Simulation summary

| Formula | Symmetry | System | Theory | Remark | Result |
|---|---|---|---|---|---|
| ordered Mg₀.₂₅Zn₀.₇₅O | P3m1 | -1.2% (0001) biaxial strain | GGA-PBE | doubtful | static permittivity 9 |
| elemental bismuth-IV | Cmce | - | r²SCAN | doubtful: the k-mesh, or the interpolation on it, may be too coarse | density of states within about 0.4 eV of the Fermi level 0.525 states/eV per atom |
| Cd2MnO4 | Fmmm | at 5 GPa | GGA-PBEsol | - | lattice constant a 5.108 Å; lattice constant b 5.109 Å; lattice constant c 11.73 Å; density 7.460 g/cm³; mean distance to the nearest neighbour 1.945 Å; shortest distance from O to its first shell of neighbours 1.806 Å |
| ordered Mg₀.₅Zn₀.₅Se₀.₂₅Te₀.₇₅ | Pm | +1% (001) biaxial strain | GGA-PBEsol | - | volume 29 Å³ per atom |